CoNi2TeO6 [R3], neutral native Ni interstitial (Ni_i), supercell of 40 atoms / DFT-PBE (remark: doubtful) / net μ_spin per cell 14 μ_B / largest single-site spin moment (m_max) 2.459 μ_B